At the r²SCAN level, CuV2Te4 in Pm, #6 shows a stiffness coefficient c44 of 21.1 GPa, a stiffness coefficient c55 of 17.7 GPa, a stiffness coefficient c66 of 27.4 GPa, a stiffness coefficient c15 of -0.6 GPa, a stiffness coefficient c25 of -2.1 GPa and a stiffness coefficient c35 of -1.1 GPa.
According to r²SCAN, Ba2MnTe3 in Cmcm, #63 has an average spin moment per Mn atom including induced moments of 4.93 μ_B.
At the r²SCAN level, cobalt distannide in C2/m, #12 shows a theoretical fundamental gap including spin–orbit effects of 0.00 eV.
According to r²SCAN, FeCo2 in P-3m1, #164 has an electronic DOS at the Fermi energy of 0.82 per eV per atom.
According to r²SCAN+SOC, SrPaMoO6 in P-31c, #163 has a spin magnetization of 0.08 T.
At the r²SCAN level, Ti3Co in Pnma shows a per-atom electron population of the occupied Ti(3d) states of 2.9, an occupied Ti 3d band centre relative to EF of -1.47 eV, a per-atom electron population of the occupied Co(3d) states of 7.9 and an occupied Co 3d band centre relative to EF of -2.28 eV.
At the r²SCAN level, W2C in Pbcn shows a bare Drude plasma energy of 5.01 eV, an unscreened plasma energy (minimum over polarisation directions) of 4.34 eV, a quasi-static Q_LSPR (−ε1/ε2) at 633 nm of 0.18, an αs (opaque sample) of 37 %, a daylight transmittance of a 10 nm film of 25 % and a hyperbolic bandwidth of 0.00 eV.
At the r²SCAN level, LaGaN in R-3m, #166 shows a plasma frequency ωp of 0.97 eV, an rms band velocity at the Fermi level of 4.61 ×10⁵ m/s, a figure of merit ρ0λ of 261 ×10⁻¹⁶ Ω m², a minimum unscreened plasma frequency of 0.59 eV, a ħω_p (max) of 1.12 eV and a resistivity × MFP along the best axis of 209 ×10⁻¹⁶ Ω m².
At the HSE level, BaNi2S3 in P41212, #92 shows a theoretical energy gap of 2.12 eV.
According to r²SCAN, La2O2(CN2) in P-3m1 has an electron DOS mass mde of 3.5 m_0, a NC (300 K) of 1.7e+20 cm^-3, an energy separation to the next conduction band of 0.88 eV, a hole effective mass of 2.4 m_0, a density of states effective mass of holes of 15 m_0 and a Nv at 300 K of 1.4e+21 cm^-3.
At the r²SCAN+U level, KMn(HSO4)(SO4)·2H2O in P1, #1 shows a Mn atomic magnetic moment μ(Mn) of 4.27 μ_B.
According to r²SCAN+rVV10, C16H13FN2O2 in P-1, #2 has a ΔEf of -0.16 eV atom⁻¹.